{"compound": "hexagonal LaPt5", "space_group": "P6/mmm", "method": "PBEsol", "remark": "doubtful", "density of states within about 0.2 eV of the Fermi level [states/eV per atom]": 0.635}
{"compound": "BaAgSn3", "space_group": "I4mm", "method": "HISS", "calculated band gap [eV]": 0.00}
{"compound": "tetragonal SrHg3Ga", "space_group": "I4mm", "system": "-1.5% uniaxial strain parallel to [100]", "method": "r2SCAN", "lowest optical phonon at the zone centre (negative if imaginary) [cm⁻¹]": 24.56}
{"compound": "tetragonal Ba2Se3", "space_group": "I4_1md", "method": "HSE06", "energy of formation [eV per atom]": -1.80}
{"compound": "trigonal BeZnTe2", "space_group": "P3m1", "system": "-2.25% isotropic strain within the (0001) plane", "method": "PBEsol", "lowest optical phonon at the zone centre (negative if imaginary) [cm⁻¹]": 50.95, "mean lattice thermal conductivity at 300 K [W/(m K)]": 21.41, "lattice thermal conductivity across the c axis at 300 K [W/(m K)]": 23.19, "lattice thermal conductivity along the c axis at 300 K [W/(m K)]": 17.84, "mean lattice thermal conductivity at 300 K with a single isotope of each element [W/(m K)]": 23.30}
{"compound": "orthorhombic Ga3NP2", "space_group": "Pmm2", "method": "PBEsol", "lowest optical phonon at the zone centre (negative if imaginary) [cm⁻¹]": 77.13}
{"compound": "cubic AgSn2", "space_group": "Fm-3m", "method": "vdW-DF", "volume [Å³ per atom]": 28.6}
{"compound": "Cs2AuInH6", "space_group": "Cm", "method": "HSE06", "volume [Å³ per atom]": 23.3}